[r2SCAN+rVV10] Na3ThBr7 [Cm, #8]: nearest neighbours (Na–Br) = 2.86 Å, nearest neighbours (Th–Br) = 2.90 Å
[r2SCAN+rVV10] C18H11IN2O [P-1]: nearest neighbours (C–H) = 1.08 Å, nearest neighbours (C–O) = 1.24 Å, nearest neighbours (C–N) = 1.32 Å, nearest neighbours (C–C) = 1.37 Å, nearest neighbours (C–I) = 2.07 Å
[r2SCAN meta-GGA] ZrTi2Ni2Pd2As4 [Pm, #6]: nearest neighbours (Ni–As) = 2.33 Å, nearest neighbours (Pd–As) = 2.49 Å, nearest neighbours (Ti–As) = 2.49 Å, nearest neighbours (Zr–As) = 2.71 Å
[r2SCAN meta-GGA] BaSrIn [C2/m, #12]: nearest neighbours (In–In) = 3.07 Å, nearest neighbours (Sr–In) = 3.41 Å, nearest neighbours (Ba–In) = 3.59 Å